Simulation summary

Within ωB97X-D3(BJ), the product complex of the gas-phase ligand exchange Sc(MeCp)3 + AlCl3 → Sc(MeCp)2Cl + Al(MeCp)Cl2 (singlet) is found to have an entropy at 298 K and 1 bar relative to the separated reactants of -189.1 J/(mol K), a Sc-Cl distance (additional bond between the two reactants) of 2.57 Å, a Sc-Cl Mayer bond order (additional bond between the two reactants) of 0.54 and a total Hirshfeld charge on the first reactant's atoms of 0.12 e. the reactant complex of the gas-phase reaction Ru(cyclo[CHCHCHCHN])(EtCp) + Si(O)(OSiH3)3 → Ru(cyclo[C(CHCH3)CHCHCHCH])(cyclo[CHCHCHCHN]) + Si(OH)(OSiH3)3 (doublet; second reactant: a molecular model of a non-bridging oxygen, which is an Si-O radical; surface modeled: silica) was studied in ωB97X-D3(BJ), where its entropy at 298 K and 1 bar relative to the separated reactants equals -226.3 J/(mol K), its Ru-O distance (additional bond between the two reactants) equals 2.07 Å, its Ru-O Mayer bond order (additional bond between the two reactants) equals 0.49, its total Hirshfeld charge on the first reactant's atoms equals 0.56 e and its net spin population on the first reactant's atoms equals 0.89. the pre-reactive complex in the gas-phase insertion reaction of AlF3 with SiHCl to give Al(SiHClF)F2 (singlet) was studied in ωB97X-D3(BJ), where its entropy at 298 K and 1 bar relative to the separated reactants equals -153.9 J/(mol K), its Al-Cl distance (additional bond between the two reactants) equals 2.22 Å, its Al-Cl Mayer bond order (additional bond between the two reactants) equals 0.75 and its total Hirshfeld charge on the first reactant's atoms equals -0.12 e. the reactant complex of the gas-phase protolysis Al(C2H5)3 + PH3 → Al(C2H5)2(PH2) + C2H6 (singlet) was studied in ωB97X-D3(BJ), where its entropy at 298 K and 1 bar relative to the separated reactants equals -147.7 J/(mol K) and its total Hirshfeld charge on the first reactant's atoms equals -0.26 e. Within ωB97X-D3(BJ), the reactant complex of the gas-phase protolysis Ti(N(CH3)2)4 + H2O2 → Ti(N(CH3)2)3(OOH) + HN(CH3)2 (singlet) is found to have an entropy at 298 K and 1 bar relative to the separated reactants of -164.0 J/(mol K) and a total Hirshfeld charge on the first reactant's atoms of 0.12 e. the product complex of the gas-phase ligand exchange Cu(dmap)2 + BCl3 → Cu(dmap)Cl + BCl2OCH(CH2N(CH3)2)(CH3) (doublet; dmap: 1-dimethylamino-2-propoxide) was studied in ωB97X-D3(BJ), where its entropy at 298 K and 1 bar relative to the separated reactants equals -188.0 J/(mol K), its total Hirshfeld charge on the first reactant's atoms equals 0.60 e and its net spin population on the first reactant's atoms equals 0.93. the product complex (PC) for NbF5 + HBr → NbBrF4 + HF (protolysis, gas phase) (singlet) was studied in ωB97X-D3(BJ), where its entropy at 298 K and 1 bar relative to the separated reactants equals -121.8 J/(mol K) and its total Hirshfeld charge on the first reactant's atoms equals -0.02 e. Within ωB97X-D3(BJ), the reactant complex of the gas-phase protolysis Pt(CH3)2(cod) + CH3CH(CH3)OH → Pt(CH3CH(CH3)O)(CH3)(cod) + CH4 (singlet; cod: 1,5-cyclooctadiene) is found to have an entropy at 298 K and 1 bar relative to the separated reactants of -167.3 J/(mol K) and a total Hirshfeld charge on the first reactant's atoms of 0.04 e. the product complex of the gas-phase silylation WOF4 + SiHCl3 → WO(SiCl3)F3 + HF (singlet) was studied in ωB97X-D3(BJ), where its entropy at 298 K and 1 bar relative to the separated reactants equals -148.5 J/(mol K) and its total Hirshfeld charge on the first reactant's atoms equals -0.14 e. the reactant complex (RC) for the ligand-exchange reaction TaH3(CH3O)2 + BH3 → TaH4(CH3O) + BH2OCH3 in the gas phase (singlet) was studied in ωB97X-D3(BJ), where its entropy at 298 K and 1 bar relative to the separated reactants equals -151.1 J/(mol K), its Ta-B distance (additional bond between the two reactants) equals 2.30 Å, its Ta-B Mayer bond order (additional bond between the two reactants) equals 0.52, its H-B distance (additional bond between the two reactants) equals 1.26 Å, its H-B Mayer bond order (additional bond between the two reactants) equals 0.64 and its total Hirshfeld charge on the first reactant's atoms equals 0.20 e. an intermediate of the gas-phase protolysis W(NH2)2Cl4 + NH3 → W(NH2)3Cl3 + HCl (singlet, whose only reacting bonds are the old H-N and the new W-N) was studied in ωB97X-D3(BJ), where its entropy at 298 K and 1 bar relative to the separated reactants equals -138.3 J/(mol K) and its total Hirshfeld charge on the first reactant's atoms equals -0.23 e. Within ωB97X-D3(BJ), the initial complex formed between RhCl3 and HBr in the gas phase before the oxidative-addition step that yields RhHBrCl3 (singlet) (remark: a ground state's spin is unsure) is found to have an entropy at 298 K and 1 bar relative to the separated reactants of -123.2 J/(mol K).